Calculated properties

aqueous-phase Si–N bond cleavage by H2O in the silicon nitride model cluster Si(NHSiH3)2(OH)-NHSiH3, direct pathway with no adduct intermediate, in pure water, 3 extra water molecules treated explicitly by PBE0-D3(BJ)/SMD//B3LYP-D4 (remark: this method missed its lab check) => reactant-complex free energy at 25 °C, referenced to the free reactants 13.8 kJ/mol, ΔG‡ relative to separated reactants (Si–O forming, Si–N breaking, 3 H transfers, 25 °C) 100.4 kJ/mol, Gibbs free energy of the product complex relative to the separated reactants at 25 °C -18.7 kJ/mol
butanal adsorbed on Ru(0001), with a full layer of H in fcc hollows, undissociated, 0.99 molecules/nm² by r²SCAN+rVV10 (remark: at best metastable, as a reacted form is lower in r2SCAN+rVV10) => min. nonbonded d(H···Ru), H in adsorbate, Ru in surface 3.00 angstrom
non-crystalline In–Ga–Zn oxide with [In]:[Ga]:[Zn] = 2:1:2, O atom (bonded to 4 In; 2.57 Å from the defect) at interstitial H (charge -1; as H on metal; nearest metals Ga at 1.7 Å, In at 1.9 Å, In at 3.0 Å, Ga at 3.0 Å and In at 3.2 Å) by HSE06 on r²SCAN geometries (remark: such values missed their lab check; a learned potential made the glass; usually not the lowest form at this charge) => electric quadrupole coupling constant C_Q of the O-17 nucleus -2.00 MHz
a-SiO2 with a surface OH coverage of 4.1 per nm², reaction Mo(CO)6 → Mo(CO)5* + CO at a full inhibitor layer of butanoic acid (bound by nPrCOOH + OH* → C4H7O2* + H2O; 3.4 per nm²), supercell area of 1.45 nm² by r²SCAN+rVV10 (remark: not checked against measurements; one patch of a glass that a learned potential made; the slab has a lower form) => TS energy relative to separated reactants 0.95 eV, activation energy Ea referenced to the adsorbed state 1.49 eV, increase in TS energy caused by the inhibitor, relative to the uninhibited surface, each at its best site 0.58 eV, ΔEr for forming the adsorbed products from the non-interacting reactants 0.50 eV, net reaction energy with reactants and products at infinite separation 0.78 eV
bare TiN(100) slab, MoF6 adsorbed, supercell area of 1.16 nm² by transition-state theory on optB88-vdW//r²SCAN+rVV10 (remark: not checked against measurements; a structure isn't fully relaxed) => Ea(molecular desorption, 250 °C) in the Arrhenius rate law 4.25 eV, log10 of the first-order rate constant for molecular desorption in s⁻¹ at 150 °C -32.5, log10 of the first-order rate constant for molecular desorption in s⁻¹ at 250 °C -22.8, log10 of the first-order rate constant for molecular desorption in s⁻¹ at 350 °C -16.2, log10 of the first-order rate constant for molecular desorption in s⁻¹ at 450 °C -11.5
Ru at the bcc Mo Σ3(110) twist grain boundary, replacing Mo at the most open boundary site, coverage of one solute atom per 0.84 nm² by r²SCAN (remark: this method missed its lab check) => dopant or impurity segregation energy, bulk Mo substitutional site as zero (negative if trapped) -0.36 eV
free pair of neutral tin and tantalum atoms, best candidate found for the electronic ground state by scalar-relativistic r²SCAN => HOMO level at 0.9 Å separation -4.49 eV, HOMO level at 1 Å separation -4.77 eV, HOMO level at 1.1 Å separation -4.69 eV, HOMO level at 1.2 Å separation -5.28 eV, HOMO level at 1.3 Å separation -5.21 eV, HOMO level at 1.4 Å separation -5.02 eV
a free-standing (001) film of 6 cation layers cut from non-polar orthorhombic (Pbcn) ZrO2, indexed on a 5.0 × 5.6 × 5.2 Å cell, with 2 H2O taken up on each face per 28 Å² cell by r²SCAN+rVV10 (remark: not checked against measurements; only metastable; rough) => ΔE(S→T) 5.2 eV
TiSi2 (No. 70), Mg dissolved, chemical-potential range limited by precipitation of the pure elements or by vacancies forming spontaneously, without other compounds as competing phases by RPBE on r²SCAN geometries (remark: not checked against measurements; a lower, disordered structure isn't counted; this route is in doubt) => activation energy for interstitial diffusion at equilibrium under Ti-rich conditions, referenced to the most stable site 3.42 eV, activation energy for interstitial diffusion at equilibrium under Si-rich conditions, referenced to the most stable site 2.86 eV
alpha-phase Al2O3 with a clean exposed (0001) plane, ordered monolayer of the sulfonic acid C12H26O3S (R-SO3H → RSO3* + H*, R = dodecyl, H* on a surface anion), 1-molecule cell, 2.56 molecules/nm² by optB88-vdW on rev-vdW-DF2 geometries (remark: this kind of calculation missed its lab check; such changes were mostly too negative) => coating-induced vacuum level shift without band bending -0.28 eV
amorphous In-Ga-Zn oxide (In:Ga:Zn = 1:3:2), O atom (bonded to 1 Ga and 3 Zn; 3.34 Å from the defect) at an O vacancy (charge 0; the missing O was bonded to 1 In, 1 Ga and 1 Zn; nearest metals Zn at 1.5 Å, Ga at 1.6 Å, In at 2.5 Å, Ga at 3.1 Å and Ga at 3.1 Å) by r²SCAN (remark: not checked against measurements; a learned potential made the glass; with the core hole its sign may differ) => O 1s XPS binding energy shift (initial-state approximation) referenced to the mean of all O sites in the defect-free film -0.16 eV, defect-induced initial-state shift in the O 1s binding energy of the same atom -0.30 eV
non-crystalline In–Ga–Zn oxide with [In]:[Ga]:[Zn] = 5:1:3, O atom (neighbours Ga at 1.84 Å (which has 4 O), Zn at 1.96 Å (4 O), In at 2.01 Å (5 O); 2.9 Å from the defect) at an O vacancy holding one H (charge +1; as H on metal; the missing O was bonded to 2 In and 2 Zn; nearest metals Zn at 1.7 Å, In at 2.5 Å, In at 2.7 Å, Zn at 2.8 Å and Ga at 3.1 Å) by HSE06 ΔSCF on r²SCAN geometries (remark: not checked against measurements; a learned potential made the glass; includes a lasting rearrangement of the glass; without the cell's charged background, about 0.2 eV higher per unit of positive charge) => O 1s core-level binding energy shift relative to the O average in the defect-free film -0.05 eV